ZrNi2Al5 in I4/mmm, (100) face, 10.0 Å film by SG4 => work function 4.34 eV
Ta3Mo5 in I4/mmm, (100) surface, 9.0 Å film by DFT-HSE06 => work function 4.62 eV
L21 HfNi2Al, (110) face, 4.3 Å film by DFT-PBEsol => work function 4.04 eV
MnFeAl2 in I-4m2, (100) face, 7.2 Å film by DFT-r2SCAN => work function 4.39 eV
Ag6Al in R-3, (0001) face, 4.7 Å film by r²SCAN+SOC => work function 4.41 eV
elemental iron (Fe), film, in (0001) orientation,, about 8 Å thick by AM05 => work function 4.95 eV
L12 ScRh3, (111) face, 4.5 Å film by DFT-HSE06 => work function 4.44 eV
Pd4Ag5 in I4/mmm, (001) face, 7.9 Å film by HSE12s => work function 4.57 eV